{"formula": "Ga2SnO4", "sg": "Ama2", "xc": "r2SCAN meta-GGA", "rms displacement at 298 K (O, a) [Å]": 0.132, "rms displacement at 298 K (O, b) [Å]": 0.117, "rms displacement at 298 K (O, c) [Å]": 0.093}
{"formula": "CaPd2Si2", "sg": "I4/mmm", "xc": "r2SCAN meta-GGA", "rms displacement at 298 K (Ca, c) [Å]": 0.087, "rms displacement at 298 K (Ca, perpendicular to c) [Å]": 0.088, "rms displacement at 298 K (Pd, c) [Å]": 0.082, "rms displacement at 298 K (Pd, perpendicular to c) [Å]": 0.082, "rms displacement at 298 K (Si, c) [Å]": 0.080, "rms displacement at 298 K (Si, perpendicular to c) [Å]": 0.081}
{"formula": "Ba5 Pt1 Se4", "sg": "I4/mmm", "xc": "r²SCAN+rVV10", "rms displacement at 298 K (Ba, c) [Å]": 0.106, "rms displacement at 298 K (Ba, perpendicular to c) [Å]": 0.106, "rms displacement at 298 K (Pt, c) [Å]": 0.115, "rms displacement at 298 K (Pt, perpendicular to c) [Å]": 0.138, "rms displacement at 298 K (Se, c) [Å]": 0.107, "rms displacement at 298 K (Se, perpendicular to c) [Å]": 0.104}
{"formula": "double perovskite Ca₂InOsO₆", "xc": "r2SCAN meta-GGA", "rms displacement at 298 K (Os, a) [Å]": 0.053, "rms displacement at 298 K (Os, b) [Å]": 0.051, "rms displacement at 298 K (Os, c) [Å]": 0.053, "rms displacement at 298 K (O, a) [Å]": 0.082, "rms displacement at 298 K (O, b) [Å]": 0.082, "rms displacement at 298 K (O, c) [Å]": 0.085}
{"formula": "Ba4Cu2Sc2O9", "sg": "Fmmm", "xc": "r2SCAN meta-GGA", "rms displacement at 298 K (Sc, a) [Å]": 0.065, "rms displacement at 298 K (Sc, b) [Å]": 0.063, "rms displacement at 298 K (Sc, c) [Å]": 0.085, "rms displacement at 298 K (O, a) [Å]": 0.111, "rms displacement at 298 K (O, b) [Å]": 0.096, "rms displacement at 298 K (O, c) [Å]": 0.095}
{"formula": "As2 Ca1 Cd2", "sg": "P3̄m1", "xc": "r2SCAN meta-GGA", "rms displacement at 298 K (Ca, c) [Å]": 0.108, "rms displacement at 298 K (Ca, perpendicular to c) [Å]": 0.111, "rms displacement at 298 K (Cd, c) [Å]": 0.120, "rms displacement at 298 K (Cd, perpendicular to c) [Å]": 0.109, "rms displacement at 298 K (As, c) [Å]": 0.101, "rms displacement at 298 K (As, perpendicular to c) [Å]": 0.096}
{"formula": "Ba3 Mn1 S6 U1", "sg": "R3̄c", "xc": "r²SCAN+rVV10", "rms displacement at 298 K (S, c) [Å]": 0.091, "rms displacement at 298 K (S, perpendicular to c) [Å]": 0.099}
{"formula": "LaIn3S6", "sg": "P21/m", "xc": "r2SCAN meta-GGA", "rms displacement at 298 K (S, a) [Å]": 0.098, "rms displacement at 298 K (S, b) [Å]": 0.095, "rms displacement at 298 K (S, c) [Å]": 0.102}
{"formula": "Fe1 Ni1 S4", "sg": "P2₁/c", "xc": "r2SCAN meta-GGA", "rms displacement at 298 K (Ni, a) [Å]": 0.071, "rms displacement at 298 K (Ni, b) [Å]": 0.068, "rms displacement at 298 K (Ni, c) [Å]": 0.068, "rms displacement at 298 K (Fe, a) [Å]": 0.056, "rms displacement at 298 K (Fe, b) [Å]": 0.055, "rms displacement at 298 K (Fe, c) [Å]": 0.055}
{"formula": "As3 Ge1 Si2", "sg": "C2/m", "xc": "r²SCAN+rVV10", "rms displacement at 298 K (Ge, a) [Å]": 0.128, "rms displacement at 298 K (Ge, b) [Å]": 0.091, "rms displacement at 298 K (Ge, c) [Å]": 0.114, "rms displacement at 298 K (Si, a) [Å]": 0.113, "rms displacement at 298 K (Si, b) [Å]": 0.091, "rms displacement at 298 K (Si, c) [Å]": 0.102}
{"formula": "O6 Si1 Te1 Zn1", "sg": "P3̄1c", "xc": "r2SCAN meta-GGA", "rms displacement at 298 K (Zn, c) [Å]": 0.081, "rms displacement at 298 K (Zn, perpendicular to c) [Å]": 0.084, "rms displacement at 298 K (Si, c) [Å]": 0.066, "rms displacement at 298 K (Si, perpendicular to c) [Å]": 0.056, "rms displacement at 298 K (Te, c) [Å]": 0.062, "rms displacement at 298 K (Te, perpendicular to c) [Å]": 0.049}
{"formula": "F12 O1 Rb2 Zr3", "sg": "R3̄m", "xc": "r2SCAN meta-GGA", "rms displacement at 298 K (Rb, c) [Å]": 0.150, "rms displacement at 298 K (Rb, perpendicular to c) [Å]": 0.136, "rms displacement at 298 K (Zr, c) [Å]": 0.079, "rms displacement at 298 K (Zr, perpendicular to c) [Å]": 0.066, "rms displacement at 298 K (O, c) [Å]": 0.103, "rms displacement at 298 K (O, perpendicular to c) [Å]": 0.069}
{"formula": "Nb2Se", "sg": "C2/m", "xc": "r2SCAN meta-GGA", "rms displacement at 298 K (Nb, a) [Å]": 0.066, "rms displacement at 298 K (Nb, b) [Å]": 0.067, "rms displacement at 298 K (Nb, c) [Å]": 0.065, "rms displacement at 298 K (Se, a) [Å]": 0.074, "rms displacement at 298 K (Se, b) [Å]": 0.068, "rms displacement at 298 K (Se, c) [Å]": 0.073}
{"formula": "Gd4Zr3O12", "sg": "P-1", "xc": "r2SCAN meta-GGA", "rms displacement at 298 K (Gd, a) [Å]": 0.065, "rms displacement at 298 K (Gd, b) [Å]": 0.060, "rms displacement at 298 K (Gd, c) [Å]": 0.064, "rms displacement at 298 K (Zr, a) [Å]": 0.058, "rms displacement at 298 K (Zr, b) [Å]": 0.059, "rms displacement at 298 K (Zr, c) [Å]": 0.066}
{"formula": "Co1 O6 Te1 Y1", "sg": "P3̄1c", "xc": "r²SCAN+U", "rms displacement at 298 K (O, c) [Å]": 0.077, "rms displacement at 298 K (O, perpendicular to c) [Å]": 0.072}
{"formula": "As4 Cd2 Ge1 Sn1", "sg": "I4̄", "xc": "r²SCAN+rVV10", "rms displacement at 298 K (As, c) [Å]": 0.110, "rms displacement at 298 K (As, perpendicular to c) [Å]": 0.104}
{"formula": "C3 Cs4 O11 Pa1", "sg": "C2/c", "xc": "r2SCAN meta-GGA", "rms displacement at 298 K (Cs, a) [Å]": 0.153, "rms displacement at 298 K (Cs, b) [Å]": 0.165, "rms displacement at 298 K (Cs, c) [Å]": 0.155, "rms displacement at 298 K (Pa, a) [Å]": 0.120, "rms displacement at 298 K (Pa, b) [Å]": 0.110, "rms displacement at 298 K (Pa, c) [Å]": 0.111}
{"formula": "calcium lanthanum sulfide", "sg": "I4̄2d", "xc": "r2SCAN meta-GGA", "rms displacement at 298 K (Ca, c) [Å]": 0.138, "rms displacement at 298 K (Ca, perpendicular to c) [Å]": 0.096, "rms displacement at 298 K (La, c) [Å]": 0.083, "rms displacement at 298 K (La, perpendicular to c) [Å]": 0.086, "rms displacement at 298 K (S, c) [Å]": 0.094, "rms displacement at 298 K (S, perpendicular to c) [Å]": 0.093}
{"formula": "La3PtO7", "sg": "Cmcm", "xc": "r2SCAN meta-GGA", "rms displacement at 298 K (La, a) [Å]": 0.072, "rms displacement at 298 K (La, b) [Å]": 0.112, "rms displacement at 298 K (La, c) [Å]": 0.074, "rms displacement at 298 K (Pt, a) [Å]": 0.056, "rms displacement at 298 K (Pt, b) [Å]": 0.063, "rms displacement at 298 K (Pt, c) [Å]": 0.054}
{"formula": "C1 La1 O1", "sg": "C2/m", "xc": "r2SCAN meta-GGA", "rms displacement at 298 K (O, a) [Å]": 0.087, "rms displacement at 298 K (O, b) [Å]": 0.092, "rms displacement at 298 K (O, c) [Å]": 0.095}
{"formula": "ZnCoIrO6", "sg": "P-31c", "xc": "r²SCAN+U", "rms displacement at 298 K (Zn, c) [Å]": 0.086, "rms displacement at 298 K (Zn, perpendicular to c) [Å]": 0.082, "rms displacement at 298 K (Co, c) [Å]": 0.066, "rms displacement at 298 K (Co, perpendicular to c) [Å]": 0.059, "rms displacement at 298 K (Ir, c) [Å]": 0.061, "rms displacement at 298 K (Ir, perpendicular to c) [Å]": 0.055}
{"formula": "SmB3O6", "sg": "C2/c", "xc": "r2SCAN meta-GGA", "rms displacement at 298 K (Sm, a) [Å]": 0.068, "rms displacement at 298 K (Sm, b) [Å]": 0.066, "rms displacement at 298 K (Sm, c) [Å]": 0.070, "rms displacement at 298 K (B, a) [Å]": 0.072, "rms displacement at 298 K (B, b) [Å]": 0.068, "rms displacement at 298 K (B, c) [Å]": 0.079}
{"formula": "Ba3SrRhO6", "sg": "R-3c", "xc": "r2SCAN meta-GGA", "rms displacement at 298 K (O, c) [Å]": 0.084, "rms displacement at 298 K (O, perpendicular to c) [Å]": 0.092}
{"formula": "Cu2NiMn3O8", "sg": "R-3m", "xc": "r²SCAN+U", "rms displacement at 298 K (O, c) [Å]": 0.074, "rms displacement at 298 K (O, perpendicular to c) [Å]": 0.077}
{"formula": "Ba2 C3 Ce1 F1 O9", "sg": "P2₁/m", "xc": "r²SCAN+U", "rms displacement at 298 K (F, a) [Å]": 0.114, "rms displacement at 298 K (F, b) [Å]": 0.130, "rms displacement at 298 K (F, c) [Å]": 0.102}
{"formula": "F2 O1 Se1 Sm2", "sg": "P6₃/m", "xc": "r2SCAN meta-GGA", "rms displacement at 298 K (Sm, c) [Å]": 0.065, "rms displacement at 298 K (Sm, perpendicular to c) [Å]": 0.071, "rms displacement at 298 K (O, c) [Å]": 0.075, "rms displacement at 298 K (O, perpendicular to c) [Å]": 0.076, "rms displacement at 298 K (Se, c) [Å]": 0.078, "rms displacement at 298 K (Se, perpendicular to c) [Å]": 0.081}
{"formula": "titanium monosilicide", "sg": "Cmcm", "xc": "r2SCAN meta-GGA", "rms displacement at 298 K (Ti, a) [Å]": 0.062, "rms displacement at 298 K (Ti, b) [Å]": 0.060, "rms displacement at 298 K (Ti, c) [Å]": 0.063, "rms displacement at 298 K (Si, a) [Å]": 0.067, "rms displacement at 298 K (Si, b) [Å]": 0.064, "rms displacement at 298 K (Si, c) [Å]": 0.060}
{"formula": "Ba4 F4 Ga2 Mn1 S6", "sg": "Cmce", "xc": "r2SCAN meta-GGA", "rms displacement at 298 K (Ga, a) [Å]": 0.097, "rms displacement at 298 K (Ga, b) [Å]": 0.089, "rms displacement at 298 K (Ga, c) [Å]": 0.096, "rms displacement at 298 K (S, a) [Å]": 0.111, "rms displacement at 298 K (S, b) [Å]": 0.097, "rms displacement at 298 K (S, c) [Å]": 0.109}
{"formula": "As1 Au1 K2 S4", "sg": "P2₁/m", "xc": "r²SCAN+rVV10", "rms displacement at 298 K (K, a) [Å]": 0.190, "rms displacement at 298 K (K, b) [Å]": 0.190, "rms displacement at 298 K (K, c) [Å]": 0.151, "rms displacement at 298 K (Au, a) [Å]": 0.167, "rms displacement at 298 K (Au, b) [Å]": 0.167, "rms displacement at 298 K (Au, c) [Å]": 0.147}
{"formula": "Pt1 Si1 Ti1", "sg": "Pnma", "xc": "r2SCAN meta-GGA", "rms displacement at 298 K (Ti, a) [Å]": 0.062, "rms displacement at 298 K (Ti, b) [Å]": 0.072, "rms displacement at 298 K (Ti, c) [Å]": 0.064, "rms displacement at 298 K (Pt, a) [Å]": 0.060, "rms displacement at 298 K (Pt, b) [Å]": 0.060, "rms displacement at 298 K (Pt, c) [Å]": 0.061}
{"formula": "F4 Na1 Ti1", "sg": "Pbcn", "xc": "r²SCAN+U", "rms displacement at 298 K (Na, a) [Å]": 0.139, "rms displacement at 298 K (Na, b) [Å]": 0.132, "rms displacement at 298 K (Na, c) [Å]": 0.127, "rms displacement at 298 K (Ti, a) [Å]": 0.086, "rms displacement at 298 K (Ti, b) [Å]": 0.081, "rms displacement at 298 K (Ti, c) [Å]": 0.093}
{"formula": "As1 Ca1 Pt1", "sg": "I4₁md", "xc": "r2SCAN meta-GGA", "rms displacement at 298 K (Ca, c) [Å]": 0.107, "rms displacement at 298 K (Ca, perpendicular to c) [Å]": 0.102, "rms displacement at 298 K (Pt, c) [Å]": 0.090, "rms displacement at 298 K (Pt, perpendicular to c) [Å]": 0.094, "rms displacement at 298 K (As, c) [Å]": 0.082, "rms displacement at 298 K (As, perpendicular to c) [Å]": 0.105}